Simulation summary

r2SCAN+rVV10 gives VO2F (space group P21) a net moment of 0.00 μB/atom.
r2SCAN predicts that RbSb(BF4)F3 (space group P2_13) has a volume of 16.6 Å³/atom.
r2SCAN gives NbOCl2 (space group Pmn21) a density of 3.49 g/cm³, an energy above competing phases of -39 meV/atom and a cohesive energy of 5.04 eV/atom.
r2SCAN gives Rb2(N3)Br (space group Pmc2_1) a volume of 24.5 Å³/atom.
r2SCAN gives Ba3Ce2O7 (space group Cmc2_1) a net moment of 0.00 μB/atom.
linear response in r2SCAN gives Li5TlB4 (space group Pmm2) an electron-phonon coupling λ of 0.61.
r2SCAN+D4 predicts that SbOBr (space group C2/m) has an energy of formation of -1.12 eV/atom.
Boltzmann equation in PET-MAD, on a structure that the potential relaxed and DFT didn't predicts that Cs3AuPb4 (space group Pmmn) (temperature: 300) has a mean lattice thermal conductivity at 300 K by the Boltzmann equation in a learned potential of 0.38 W/(m K), a lattice thermal conductivity in its best direction at 300 K by the Boltzmann equation in a learned potential of 0.52 W/(m K), a lattice thermal conductivity in its worst direction at 300 K by the Boltzmann equation in a learned potential of 0.31 W/(m K), a ratio of the best direction's lattice thermal conductivity to the worst's at 300 K by the Boltzmann equation in a learned potential of 1.69, a mean lattice thermal conductivity with one isotope of each element at 300 K by the Boltzmann equation in a learned potential of 0.38 W/(m K) and a mean width of the phonons, as a share of their frequency, at 300 K by the Boltzmann equation in a learned potential of 5.3 %.